DFT results

When the (11-20) surface of CaScB4 (P6/mmm) (4.8 Å film) is calculated with HSE06 hybrid DFT (remark: doubtful: it includes the strain energy of another functional's geometry), the surface energy is 2.45 J/m².

When a neutral C vacancy (V(C)) (next to 3 Hf and 3 Mo) in Hf4MoC3N2 (R-3m, rhombohedral) (30-atom supercell, elemental reference states) is calculated with PET-OMat-S (machine-learned potential), the formation energy is 0.68 eV.

We ran DFT-LDA on zinc lead selenide (ZnPb3Se4) (Pm-3m, cubic) and found that its shear modulus (Hill average) is 32.18 GPa, its Young's modulus (Hill average) is 82.23 GPa, its highest zone-centre vibration of the computed cell is 121.6 cm⁻¹, its Poisson's ratio (Hill average) is 0.278, its longitudinal speed of sound in a polycrystal is 3.546 km/s and its transverse speed of sound in a polycrystal is 1.968 km/s.

When the (100) surface of SrPd2Si2 (I4/mmm) (8.5 Å film) is calculated with r2SCAN+SOC, the density of states within about 0.2 eV of the Fermi level is 0.593 states/eV per atom.

We ran r2SCAN+SOC on the (110) surface of Mg2SeTe (P4/mmm) (11.4 Å film) (remark: doubtful: it includes the strain energy of another functional's geometry) and found that its surface energy is 0.22 J/m².

When the (10-10) surface plane of magnesium scandium copper germanide (Mg3Sc3CuGe2) (P-62m, hexagonal) (film 18.1 angstroms in thickness) is calculated with vdW-DF3-opt2, the work function is 3.49 eV.

We ran SOGGA on a neutral O interstitial in Lu2O2Se (P63/mmc) (30-atom cell) and found that its theoretical widest gap near the Fermi level is 1.236 eV and its theoretical gap between filled and empty levels is 1.236 eV.

When ZrMn6AlSn5 intermetallic (P-6m2, hexagonal) is calculated with r2SCAN meta-GGA, the volume is 18.4 Å³ per atom.

We ran optB86b-vdW on a neutral La vacancy (V(La)) (site 2 of 2) in lanthanum scandium oxide (La3ScO6) (Amm2, orthorhombic) (calculated in a cell of 30 atoms) and found that its largest spin moment on one atom is 0.463 μB.

We ran HSE06 hybrid DFT on barium gold oxide (Ba2AuO4) (I4/mmm, tetragonal) and found that its theoretical band gap is 0.00 eV.

We ran r2SCAN+SOC on the (100) surface plane of scandium tin telluride (Sc5SnTe5) (C2/m, monoclinic) (film 12.2 angstroms in thickness) and found that its work function is 3.88 eV.

When Zn3SiGe2C3S3 (P31m, trigonal) is calculated with DFT (PBEsol), the mean electron effective mass is 0.34 electron masses.

We ran HSE06 hybrid DFT on lanthanum zinc rhodium germanide (LaZnRhGe2) (I-4m2, tetragonal) and found that its theoretical band gap is 0.00 eV.

When CsNaPo (P4/nmm) is calculated with DFT (PBEsol) (remark: without LO-TO splitting), the highest zone-center phonon frequency is 166 cm⁻¹.

We ran HSEsol on lithium magnesium indium oxide (LiMgInO3) (Imm2, orthorhombic) and found that its theoretical smallest direct gap is 4.452 eV.

When CuAgAu2In2Al2Te8 (C2, monoclinic) is calculated with r2SCAN meta-GGA (remark: doubtful: the gap is so narrow that the bands may be inverted), the hole mass (harmonic mean over directions) is 0.130 m_e.

We ran vdW-DF2 on neutral Y on the Al site (Y(Al)) (9-fold site) in Y3PdAl5 intermetallic (P31m, trigonal) (27-atom supercell, elemental reference states) (remark: doubtful: it includes the strain energy of another functional's geometry) and found that its formation energy is 3.36 eV.

When the (311) surface plane of RhCo3 intermetallic (Pm-3m, cubic) (film 5.4 angstroms in thickness) is calculated with DFT (PBEsol), the surface energy is 2.80 J/m².

We ran HSE06 hybrid DFT on a neutral Si vacancy (4-fold site) in SnGe2Si3N8 (Imm2) (28-atom cell) (remark: doubtful: the cell, or its vacuum, may be too small for this result) and found that its theoretical widest gap near the Fermi level is 2.100 eV and its theoretical gap between filled and empty levels is 1.048 eV.

When Li substituting for Pd (Li(Pd)) in PdAu3 intermetallic (P6_3/mmc, hexagonal) (1/6 substitution) is calculated with r2SCAN meta-GGA, the lattice constant a is 5.705 Å, the lattice constant c is 4.766 Å, the mean distance from the doped site to its 12 nearest neighbours is 2.853 Å and the change in volume per atom is -0.406 %.

When Si substituting for C in a sheet of LiCN4H2O (1 in 4) is calculated with vdW-DF3-opt2 (remark: doubtful), the electron affinity is 2.19 eV.

When Pb substituting for In (Pb(In)) (site 2 of 3) in Pt3In2 intermetallic (P6_3/mmc, hexagonal) (1/16 substitution) is calculated with HSE06 hybrid DFT, the substitution energy is 1.03 eV.

When Sc3Ga intermetallic (P6_3/mmc, hexagonal) is calculated with vdW-DF (remark: doubtful: it includes the strain energy of another functional's geometry), the formation energy is -0.30 eV per atom.

When the (101) surface plane of copper cobalt bromide (Cu2CoBr4) (I-42m, tetragonal) (film 14.8 angstroms in thickness) is calculated with PBEsol+DMFT, the theoretical band gap is 2.46 eV.

We ran HSEsol on a neutral S vacancy (V(S)) (site 1 of 10) in titanium tin niobium sulfide (TiSn3NbS10) (P3m1, trigonal) (calculated in a cell of 45 atoms) and found that its density of states within about 0.4 eV of the Fermi level is 0.164 states/eV per atom.

We ran HSE06 hybrid DFT on a neutral Si vacancy (V(Si)) (site 1 of 4) in tin silicide (SnSi2) (P2/m, monoclinic) (in the tin-rich limit, using a cell of 24 atoms) (remark: doubtful: it includes the strain energy of another functional's geometry) and found that its formation energy is 2.10 eV.

When the (110) surface plane of Ni5CuAl4 intermetallic (P4/mmm, tetragonal) (film 8.1 angstroms in thickness) is calculated with r2SCAN meta-GGA, the surface energy is 1.79 J/m².

We ran DFT (PBEsol) on Pd substituting for Cu (Pd(Cu)) in LaCu2Al3 intermetallic (P6/mmm, hexagonal) (1/18 substitution) and found that its substitution energy is -1.28 eV.

When Ga substituting for Al (Ga(Al)) in MgZrIrAl intermetallic (F-43m, cubic) (x_Ga = 25%) is calculated with HSE06 hybrid DFT, the theoretical widest gap near the Fermi level is 1.396 eV and the theoretical gap between filled and empty levels is 1.396 eV.

We ran HSE06 hybrid DFT on a neutral Te vacancy (V(Te)) (next to 3 Sn) in a sheet of tin zinc telluride (SnZnTe2) (calculated in a cell of 36 atoms) and found that its theoretical widest gap near the Fermi level is 0.709 eV and its theoretical gap between filled and empty levels is 0.709 eV.

When CsPbAs (R3m) is calculated with DFT (PBEsol) (remark: doubtful: it relaxed to a cell whose proportions differ from the given one's by over 8%), the volume is 36.6 Å³ per atom.

When zinc mercury telluride (Zn5HgTe6) (P31m, trigonal) is calculated with Stillinger-Weber (force field), the volume is 29.2 Å³ per atom.